Calculated properties

- calcium zinc oxide Ca3ZnO in Imma, no. 74: r²SCAN+rVV10 cell volume per atom 22 Å^3/atom
- zinc beryllium iridium sulfide Zn7Be8IrS16 in P1, no. 1: r²SCANh cell volume per atom 17 Å^3/atom
- copper mercury aluminum telluride CuHg2AlTe4 in Pmn2_1, no. 31: DFT-r2SCAN cell volume per atom 31 Å^3/atom
- Ca2Ag3Zn intermetallic in Cm, no. 8: DFT-r2SCAN cell volume per atom 22 Å^3/atom
- AgBiOTe in P4/nmm, no. 129: r²SCAN+rVV10 cell volume per atom 21 Å^3/atom
- PtSi15C16 in I-42m, no. 121: DFT-r2SCAN cell volume per atom 11 Å^3/atom
- yttrium hafnium nitride YHf2N3 in P-3m1, no. 164: DFT-r2SCAN cell volume per atom 12 Å^3/atom
- gallium niobium oxide GaNbO3 in C2/m, no. 12: DFT-HSE06 cell volume per atom 17 Å^3/atom